Crystal & Theory & Remark & Decadic logarithm of the forward rate coefficient in s⁻¹ at 200 °C & Decadic logarithm of the forward rate coefficient in s⁻¹ at 300 °C & Decadic logarithm of the forward rate coefficient in s⁻¹ at 400 °C & log10 of the reverse rate constant in s⁻¹ at 300 °C, per site at unit coverages \\
\hline
reaction Ru(MeCp)* → Ru* + (MeCp)* on Ru(0001) & harmonic transition-state theory on r2SCAN+rVV10//rev-vdW-DF2 & the same calculation in rev-vdW-DF2 missed its lab check on barriers; DFT didn't follow the whole path & 4.3 & 5.6 & 6.5 & 6.0 \\
the reaction CH2CH(CH)O* → CH2CH(C)O* + H* on Rh(211) & harmonic transition-state theory on optB88-vdW//rev-vdW-DF2 & the same calculation in rev-vdW-DF2 missed its lab check on barriers & 8.7 & 9.5 & 10.1 & 4.8 \\